Simulation summary

Formula	System	Theory	Remark	Result
the reaction Si2H6* → SiH3SiH2* + H* on Mo(321) precovered with 6.3 I per nm²	1.11 nm² cell	rev-vdW-DF2	not checked against measurements; the layer rearranges into a higher form than its reference, and a lower one may exist; an adsorbate has partly split; an adsorbed state may be short-lived; it may split as it lands	ΔE_rxn (species adsorbed separately) -0.81 eV
gas-phase reaction HfCl₃F + HF → HfCl₂F₂ + HCl	-	ωB97X-D3(BJ)	-	Hf–Cl bond distance (reacting bond, first reactant) 2.32 angstrom; MBO of the reacting Hf–Cl bond in reactant 1 1.14; atomic charge of Hf in the first reactant from Hirshfeld population analysis 0.76 e; reacting H-F bond distance in reactant 2 0.93 angstrom; MBO(H–F) for the reacting bond in the second reactant 0.97
SiCO glass without hydrogen (carbon content 9 at.%, represented by Si₄₂C₁₀O₆₄)	reaction Si-O + CH3OH → Si-OCH3 + H-O of one molecule with one Si-O bond, averaged over 3 representative bonds	r2SCAN on r2SCAN+rVV10 geometries	barely checked against measurements; the glass is a bond-switching model; probably about 0.2 eV too low, to judge by coupled cluster on molecules	ETS (vs. free gas + empty glass) 2.03 eV
Nb₂O₅ with an amorphous structure	reaction Nb-O + H2S → Nb-SH + H-O of one molecule with one Nb-O bond, breaking one 3.39 Å bond, chosen for its low saddle-point energy, between an attacked Nb with 5 O ligands and a leaving O linking 2 Nb at 113° and 134° to the bond	transition-state theory on r2SCAN+rVV10	not checked against measurements; a learned potential made the glass; other bonds change too; the search is unsure in glasses with a metal; rough, as the saddle's unstable mode wasn't resolved; the attacked bond doesn't fully break; a higher saddle may lie on the way; counted from a lower form of the glass; no tunnelling or back reaction	log10 per-bond rate (s⁻¹, equilibrated with 1 bar of gas, 400 °C) 4.7; log10 per-bond rate (s⁻¹, equilibrated with 1 bar of gas, 900 °C) 4.7
AgCl (100)	reaction Ag(Me2amd)* → Ag vacancy + Ag(Me2amd)(g) (Me2amd = N,N'-dimethylacetamidinate) at a top Ag atom (originally bonded to 4 Cl), lateral cell area of 1.81 nm²	ωB97M-V//r2SCAN+rVV10	not checked against measurements; the whole slab distorted, so it may not be the real surface	etch product desorption energy 3.27 eV
V_N near the interfaces of Si₃N₄ on polar-terminated GaN	N-face (0001̄) GaN/a-Si₃N₄ interface 2, site 2.2 Å into the Si₃N₄, bonded to 3 Si	HISS	one site in one model; shallow levels aren't counted; a nearby site is lower; a lower state of another sort isn't counted; its rebonding leaves an atom further out short of a bond	equilibrium trap charge state with the Fermi level at Ev of GaN 3 e; equilibrium charge state with EF at the conduction band edge of GaN 0.00 e
substitutional carbon (C_O) with additional hydrogen near the a-HfO₂/a-InGaZnO₄ heterointerface	d_int = 3.7 Å (in a-InGaZnO₄, from interface #2)	r2SCAN	one site in one model; includes a wider rearrangement of the stack; an unsure charge correction; the passivant doesn't stay bonded at the defect; its depth differs with its charge; not checked against measurements	energy to release H to an interstitial site 5.8 Å into amorphous InGaZnO₄, Fermi level at the VBM of amorphous InGaZnO₄ -0.82 eV; binding energy (positive if bound) relative to interstitial H 5.8 Å into the amorphous InGaZnO₄, Fermi level at mid-gap of amorphous InGaZnO₄ -0.82 eV; Eb (positive if bound) vs. interstitial H 5.8 Å into amorphous InGaZnO₄, EF at the conduction band minimum of amorphous InGaZnO₄ -0.82 eV
wurtzite aluminum nitride	gold at the aluminum position, q = -2	r2SCAN	-	N Bader charge (one atom, 2.2 Å from the defect center) -2.16 e; 3-atom average of the N net atomic charge (Bader) at 2.3 Å from the defect center -2.18 e; Al Bader charge (one atom, 2.9 Å from the defect center) 2.40 e; 2-atom average of the Al net atomic charge (Bader) at 3.0 Å from the defect center 2.40 e; 6-atom average of the Al net atomic charge (Bader) at 3.1 Å from the defect center 2.40 e; Al Bader charge (one atom, 3.2 Å from the defect center) 2.40 e
initially bare α-quartz SiO2(0001), closed by siloxane bridges, then modified (added HF: 4.9 per nm²)	recoil ejection of SiF2 from the surface, kick along the outward normal to the group SiF2 as a whole, which has 2 Si-O bonds to the surface and whose Si lies 1.34 Å below the highest atom, 1.44 nm² cell at 0 K	r2SCAN molecular dynamics	not checked against measurements; may be off, as the trajectory didn't conserve energy well	residual outward E_trans of escaped SiF₂O (est., E_recoil = 17.77 eV) 0.22 eV
reaction Ir(EtCp)(CO)2* → Ir(CO)2* + (EtCp)* on Ir(111) precovered with 5.6 CO per nm²	simulation cell of 1.61 nm² in the surface plane	harmonic transition-state theory on r2SCAN+rVV10//rev-vdW-DF2	the same calculation in rev-vdW-DF2 missed its lab check on clean surfaces' barriers; any barrier to entering the layer is left out; may be too fast, as any rise to the separated fragments isn't counted	log₁₀ of the reaction probability per gas-surface collision at 300 °C, without blocking by the layer 0.0
Ni(dmap)2 adsorbed on Al-terminated Ni2Al3(10-11)	dmap: 1-dimethylamino-2-propoxide	RPBE//rev-vdW-DF2	the same calculation in rev-vdW-DF2 missed its lab check	binding energy to the surface (negative if bound) -3.44 eV; energy of formation from Ni(s), CH₄(g), H₂O(g), NH₃(g) and H₂(g) 9.14 eV
reaction AlH2(Cp)* → AlH(Cp)* + H* on Al-terminated NiAl(100)	-	harmonic transition-state theory on r2SCAN+rVV10//rev-vdW-DF2	the same calculation in rev-vdW-DF2 missed its lab check on barriers; an adsorbate's ring lies on the surface, and has nearly left its metal	log10 of the forward rate constant in s⁻¹ at 200 °C 6.2; log10 of the forward rate constant in s⁻¹ at 300 °C 7.5; log10 of the forward rate constant in s⁻¹ at 400 °C 8.4; log10 of the backward rate constant in site⁻¹ s⁻¹ at 300 °C and unit coverages 7.0